Computed values

Calculations on Li2ZnTiO4 [Pmn21] with r2SCANh yield a volume per atom of 11.0 Å3/atom.
Calculations on CaCu2Ni2Si [No. 65] with r2SCAN yield a ρ(300 K) for 8 nm × 8 nm wire from r2SCAN of 18.8 μΩ·cm.
Calculations on Co4GeMn2Si [No. 123] with r2SCAN yield a theoretical density of 8.29 g cm⁻³, an energy relative to competing phases of 2 meV per atom, an atomization energy per atom of 4.60 eV atom⁻¹ and a DOS(E_F) of 0.29 per eV per atom.
Calculations on hafnium nitride (HfN) [No. 194] (wavelength: 633, thickness: 10) with PBEsol, for the best-conducting or the mean polarisation yield an E_pl of the lowest plasmon mode (best-conducting or average polarization) of 3.21 eV.
Calculations on Al2O12Si3Sr3 [No. 230] with r2SCAN yield a first-step mass uptake from ice of 3.0 %.
Calculations on MgP2SrZn [No. 156] with HSE06 yield a HSE06 maximum zone-center phonon frequency without the non-analytical term correction of 337 cm⁻¹, a HSE06 I_IR of the most intense line of 849 km/mol per formula unit, a ΣI_IR/V (all modes, HSE06) of 22.35 km/mol per Å³ and a HSE06 IR intensity ratio I_max/ΣI of 35 %.
With HSE06, we obtain for InS3Sb [No. 62] a calculated E_g of 2.29 eV.
With r2SCAN+rVV10, we obtain for PtSi2As2 [P21/c] a volume per atom of 18.2 Å3/atom.
Calculations on ReTi3 [No. 225] with r2SCAN yield a magnetic moment per atom of 0.63 μ_B/atom.
With r2SCAN, we obtain for LiGa2 [P63/mmc] a ρ(300 K) for 8 nm × 8 nm wire from r2SCAN of 16.3 μΩ·cm.
With r2SCAN+rVV10, we obtain for nitrogen trifluoride (NF3) [No. 217] a volume per atom of 14.1 Å3/atom.
With optB86b-vdW, we obtain for Ba8CuZnGa2N8 [P-1] a theoretical density of 5.59 g cm⁻³ and a DOS(E_F) of 0.225 per eV per atom.
With HSE06, we obtain for B5O26P7Pd [No. 3] (temperature: 300) a lattice thermal cond. κ_latt ∥ c (T = 300 K, HSE06, Boltzmann eq.) of 15.16 W/(m K).
With r2SCAN+rVV10, we obtain for InS2SbSe [No. 166] (remark: with a line 90% as strong at 280 cm⁻¹) a Raman shift of the strongest line above 50 cm⁻¹ of 179 cm⁻¹.
With r2SCAN, we obtain for Li2SbSi [No. 123] a hyperbolic bandwidth of 1.20 eV, a chroma in the L*a*b* color space of 7, a lightness in CIE L*a*b* colour space of 82, an a* (CIE 1976 L*a*b*) of 7, a b* color value (+ yellow, − blue) of 1 and a lowest principal plasma energy of 5.43 eV.
Calculations on RhBO3 [P63/m] with r2SCAN yield a formation energy of -1.59 eV atom⁻¹.
With Boltzmann equation in PET-OMat, on a structure that the potential relaxed and DFT didn't, we obtain for gadolinium oxide (Gd2O3) [No. 206] (temperature: 300) an avg. phonon linewidth/frequency (300 K, BTE, ML potential) of 1.96 %, a coherence fraction κ_C/κ_L at 300 K (MLIP, BTE) of 9.36 %, a relative contribution of four-phonon processes to the scattering of heat-carrying modes at 300 K, from the Boltzmann transport equation with a machine-learned potential of 3.2 % and a thermal-conductivity-weighted median phonon mean free path at 300 K from the BTE with a machine-learning interatomic potential of 124.8 nm.
Calculations on Sc4Os3Pb [Im-3m] with PBEsol yield a theoretical density of 11.42 g cm⁻³ and a DOS(E_F) of 0.60 per eV per atom.
With r2SCAN, we obtain for Ac2BaO4 [No. 122] a theoretical density of 8.84 g cm⁻³ and an atomization energy per atom of 6.20 eV atom⁻¹.
With r2SCAN+rVV10, we obtain for Ag3Ge2P6Sn3 [No. 217] a theoretical density of 5.45 g cm⁻³, an energy relative to competing phases of 59 meV per atom and an atomization energy per atom of 3.53 eV atom⁻¹.
Calculations on CoErSb [No. 216] (double counting: fixed, bands: r2scan, kelvin: 600, wavelength: 5000) with r2SCAN+DMFT at 600 K with no U on the anions and a fixed double counting, paramagnetic, from the conductivity under 0.5 eV yield a plasma energy ħω_p from σ_1(ω) below 0.5 eV in dynamical mean-field theory of 3.33 eV.
Calculations on C2SeTi3 [No. 164] with linear response in r2SCAN yield a λ_ep (r2SCAN) of 0.26.
With HSE06, we obtain for Gd3AlTa4O12 [Pm] a calculated E_g of 1.81 eV.
Calculations on the (101) surface of MnCoSi4 [Cmce] (no spin) with r2SCAN yield a surface energy per unit area of 1.80 J/m².